DFT results

Calculations on tetragonal MgNb$_{4}$Rh$_{5}$ in No. 123 with DFT (r2SCAN) yield an orbital-resolved DOS at E$_{F}$ for Nb 4d (eV⁻¹ per Nb atom) of 1.10 and an orbital-resolved DOS at E$_{F}$ for Rh 4d (eV⁻¹ per Rh atom) of 0.48.
Calculations on monoclinic Fe$_{3}$Sb(PO$_{4}$)$_{4}$ in No. 6 with r²SCAN+U yield an orbital-resolved DOS at E$_{F}$ for Fe 3d (eV⁻¹ per Fe atom) of 0.19, an orbital-resolved DOS at E$_{F}$ for Sb 5s (eV⁻¹ per Sb atom) of 0.83, an orbital-resolved DOS at E$_{F}$ for Sb 5p (eV⁻¹ per Sb atom) of 0.017, an orbital-resolved DOS at E$_{F}$ for P 3p (eV⁻¹ per P atom) of 0.013 and an orbital-resolved DOS at E$_{F}$ for O 2p (eV⁻¹ per O atom) of 0.062.
With DFT (r2SCAN), we obtain for hexagonal La$_{2}$Ir$_{7}$ in No. 194 an orbital-resolved DOS at E$_{F}$ for La 5d (eV⁻¹ per La atom) of 0.26, an orbital-resolved DOS at E$_{F}$ for La 4f (eV⁻¹ per La atom) of 0.067 and an orbital-resolved DOS at E$_{F}$ for Ir 5d (eV⁻¹ per Ir atom) of 0.91.
With DFT (r2SCAN), we obtain for cubic Mg$_{2}$CuAu in No. 225 an orbital-resolved DOS at E$_{F}$ for Cu 3d (eV⁻¹ per Cu atom) of 0.054 and an orbital-resolved DOS at E$_{F}$ for Au 5d (eV⁻¹ per Au atom) of 0.042.
Calculations on orthorhombic CeTcSi in No. 62 with DFT (r2SCAN) yield an orbital-resolved DOS at E$_{F}$ for Ce 5d (eV⁻¹ per Ce atom) of 0.64, an orbital-resolved DOS at E$_{F}$ for Ce 4f (eV⁻¹ per Ce atom) of 1.52, an orbital-resolved DOS at E$_{F}$ for Tc 4d (eV⁻¹ per Tc atom) of 0.93 and an orbital-resolved DOS at E$_{F}$ for Si 3p (eV⁻¹ per Si atom) of 0.31.
Calculations on hexagonal Zr$_{5}$Sb$_{3}$O in No. 193 with DFT (r2SCAN) yield an orbital-resolved DOS at E$_{F}$ for Zr 4d (eV⁻¹ per Zr atom) of 0.62, an orbital-resolved DOS at E$_{F}$ for Sb 5s (eV⁻¹ per Sb atom) of 0.013, an orbital-resolved DOS at E$_{F}$ for Sb 5p (eV⁻¹ per Sb atom) of 0.082 and an orbital-resolved DOS at E$_{F}$ for O 2p (eV⁻¹ per O atom) of 0.045.
Calculations on cubic ZrCoNi$_{4}$ in No. 216 with DFT (r2SCAN) yield an orbital-resolved DOS at E$_{F}$ for Zr 4d (eV⁻¹ per Zr atom) of 0.39, an orbital-resolved DOS at E$_{F}$ for Co 3d (eV⁻¹ per Co atom) of 0.41 and an orbital-resolved DOS at E$_{F}$ for Ni 3d (eV⁻¹ per Ni atom) of 0.62.
With DFT (r2SCAN), we obtain for monoclinic Ca$_{4}$In$_{2}$Sn$_{5}$ in No. 10 an orbital-resolved DOS at E$_{F}$ for Ca 3d (eV⁻¹ per Ca atom) of 0.27, an orbital-resolved DOS at E$_{F}$ for In 5s (eV⁻¹ per In atom) of 0.059, an orbital-resolved DOS at E$_{F}$ for In 5p (eV⁻¹ per In atom) of 0.37, an orbital-resolved DOS at E$_{F}$ for Sn 5s (eV⁻¹ per Sn atom) of 0.074 and an orbital-resolved DOS at E$_{F}$ for Sn 5p (eV⁻¹ per Sn atom) of 0.36.